DFT results

According to PBE, marcasite-type As2Os (+0.5% biaxial strain in the (010) plane) has a reciprocal of the direction-averaged inverse hole effective mass of 1.089 mₑ, an E(ε) − E(0) of 0.927 meV/atom and an average in-plane stress (σ_xx + σ_yy)/2 (tensile > 0) of 1.834 GPa.